Computed values

* polar orthorhombic (Pca21) HfO2 with Er on 6.25% of the cation sites and compensating vacancies on 1.56% of the O sites, (001) film at +2% biaxial strain, one quasi-random Hf30Er2O63 cell: PBEsol (remark: not checked against measurements) lattice constant a 5.345 angstrom, lattice constant b 5.132 angstrom, cell length c 5.009 angstrom